DFT results

## HfMoN2 in P-6m2, (11-20) surface, 3.6 Å film
PBEsol results
density of states within about 0.2 eV of the Fermi energy: 0.578 states/eV per atom

## TaMoS2Se2 in #187
r²SCAN results
density of states within about 0.4 eV of the Fermi energy: 0.338 states/eV per atom